| Formula | Case | Functional | Remark | ΔE per adsorbed H2O with respect to the clean film (negative when adsorption is favored) [eV] |
|---|---|---|---|---|
| isolated slab with 8 metal-atom layers built from bulk non-polar Pbcn ZrO2 in the (101) orientation | indices for (a, b, c) = (5.0, 5.6, 5.2) Å, 2 H2O(ads) per 41 Å² on each side | r2SCAN+rVV10 | this method missed its lab check; the Pbcn crystal isn't quite a minimum; it may have no barrier to the lower form; rough, as the bare film leaves this phase; only metastable | -1.280 |